B3LYP-D4/C-PCM with no outer waters gives aqueous [Fe(C3H4N2)(H2O)5]³⁺ (octahedral, sextet, ligand bound by 1 ring N, protonated at ring N; ligand, in any protonation state: pyrazole) an iron–ring nitrogen bond length of 2.024 Å, a length of the shortest Fe–OH₂ bond of 2.034 Å and a max. iron–water bond length r(Fe–Ow) of 2.079 Å.

r2SCAN+rVV10//rev-vdW-DF2 gives an adlayer of atomic Al on Ru(0001) (1.02 nm² cell) (remark: not checked against measurements; lies above a mixture of thinner and denser layers in rev-vdW-DF2) an adlayer formation energy per adsorbate at 3.9/nm², with bulk Al as the reference state of -0.96 eV, an adlayer formation energy per adsorbate at 5.9/nm², with bulk Al as the reference state of -1.14 eV and an adlayer formation energy per adsorbate at 7.9/nm², with bulk Al as the reference state of -1.11 eV.

DFT (r2SCAN) predicts that an O atom (bonded to 1 In and 2 Ga; 2.85 Å from the defect) at an O vacancy (charge +2; the missing O was bonded to 2 In and 2 Ga; nearest metals In at 2.2 Å, Ga at 2.2 Å, Ga at 2.3 Å, In at 2.4 Å and In at 3.0 Å) in a-InGaZnO (In:Ga:Zn = 3:2:1) (remark: such values missed their lab check; a learned potential made the glass; includes a lasting rearrangement of the glass) has a nuclear quadrupole coupling constant C_Q of ¹⁷O of 4.41 MHz and a quadrupolar asymmetry parameter ηQ of 0.86.

DFT (r2SCAN) predicts that HfO₂ in the monoclinic P21/c phase (in-plane cell vectors of the polar phase's (111) plane scaled by +3% biaxial strain, own orientation of lowest energy) (remark: not checked against measurements) has a total energy difference with respect to the Pca2_1 ferroelectric film of -56.9 meV per formula unit.

rev-vdW-DF2//r2SCAN+rVV10 gives the reaction aniline → NHPh* + H* (by N-H scission, opening one of the surface's Si-Si bonds) on Si(100)-(2×1) surface with one OH and one H per dimer and all OH groups aligned on one side of the row (supercell area of 1.18 nm²) (remark: not checked against measurements) a reaction energy from the separated reactants to the adsorbed products, with the surface annealed of -0.73 eV.

DFT-PBEsol gives Pca2_1 Hf₀.₅Zr₀.₅O₂:(Gd,Sc) with 6.25% Gd and 6.25% Sc on the cation sublattice and 3.12% charge-compensating V_O on the O sublattice (0 GPa, one Hf₁₄Zr₁₄Gd₂Sc₂O₆₂ quasirandom supercell, spatially uniform +P to −P switching, cross-plane oxygen motion through Pbcm) (remark: the same calculation in r2SCAN+rVV10 missed its lab check; the polar phase is strongly distorted; real films switch at far lower fields) a homogeneous-switching coercive field from the path's steepest slope, forward of 19.4 MV/cm and an intrinsic coercive field from max. dE/dP along the path, backward switching of 22.9 MV/cm.

optB88-vdW//r2SCAN+rVV10 predicts that the reaction N-H* + HfCl4 → N-HfCl3* + HCl at a full inhibitor layer of acetylacetone (enol) (bound by Hacac + NH2* → C5H7O2* + NH3; 3.4 per nm²), less one molecule per cell, on a-Si₃N₄ with 4.3 NH₂/nm² and 4.3 NH/nm² (supercell area of 1.16 nm²) (remark: not checked against measurements; from a constrained structure, not a true saddle; its edge-sharing tetrahedra may be unusually reactive; one patch of a glass that a learned potential made; the slab has a lower form) has an ETS relative to the separated reactants of -0.23 eV, an activation energy from the adsorbed state of 1.33 eV and a TS energy on the inhibited surface relative to that on the uninhibited surface, each at its best site of 0.99 eV.

hybrid DFT (HSE06) predicts that one N atom replacing one O atom in amorphous In-Ga-Zn oxide (In:Ga:Zn atomic ratio 4:1:1) (In–O bond distances of 2.11, 2.11 and 2.11 Å at this oxygen site before the defect is introduced) (remark: a learned potential made the glass; not checked against measurements, and a related check on crystals missed; a single hole may be bound too weakly; one site in one model; may include the glass's own relaxation) has an E_CBM - E(1+/0) of 1.12 eV, an E_CBM - E(0/1-) of 0.66 eV, an E(1+/0) - E_VBM of 1.10 eV and an E(0/1-) - E_VBM of 1.57 eV.